1. tungsten ditelluride (WTe2), freestanding sheet: PBE electron effective mass m* 0.31 m0
2. Hf2MgO5 (Cmcm, No. 63), -1% biaxial strain in the (010) plane: PBEsol strain energy per atom 2.434 meV per atom, mean in-plane stress (negative in compression) -2.779 GPa
3. AgAl5Cu (P-6m2): SevenNet-0 (machine-learned potential) bulk elastic modulus 88 GPa
4. Hf3V2N5 (R-3m), +2% biaxial strain in the (0001) plane: SevenNet-0 (machine-learned potential) cell volume per atom 11 Å^3/atom
5. PtHfS4 (P2/m, No. 10), +0.75% biaxial strain in the (100) plane: GW (G0W0 from PBE) calculated direct band gap 1.570 eV
6. Sn2Cd3Se2Te3 (I4mm, No. 107), at 2 GPa: PBE electronic DOS in a window of about ±0.2 eV centered on the Fermi energy 0.205 states/eV per atom
7. In3ScO6 (R3, No. 146), -1% uniaxial strain along [0001]: PBEsol strain energy per atom 0.684 meV per atom, uniaxial stress σ (positive in tension) -1.537 GPa
8. TaSi4C3Ge2 (P3m1, No. 156): GFN1-xTB (tight binding) cell volume per atom 15 Å^3/atom
9. Al4SnCdO8 (F-43m, No. 216), on the lattice of CdZnAl4O8: PBEsol calculated direct band gap 1.457 eV
10. TaTiBa2O6 (P4/mmm, No. 123): SCAN electronic DOS in a window of about ±0.2 eV centered on the Fermi energy 0.225 states/eV per atom, spin polarisation in the vicinity of the Fermi level 34.47 %
11. CdZn5O6 (P3m1), -0.5% biaxial strain in the (0001) plane: HSE06@PBE calculated VBM–CBM gap 1.7 eV
12. Mn3NiN (P-4m2): AM05 electronic DOS in a window of about ±0.4 eV centered on the Fermi energy 0.977 states/eV per atom, largest on-site spin moment 2.394 μB